DFT results

HSE06 hybrid DFT predicts that a Ga vacancy with added 2 H near the interface of amorphous SiO2 on amorphous InGaZnO4 (2.6 Å into the amorphous InGaZnO4 from interface 1) (remark: one site in one model; includes a wider rearrangement of the stack; this method missed its lab check) has a thermodynamic transition level ε(+1/-1) relative to the valence band maximum of amorphous InGaZnO4 of 1.32 eV.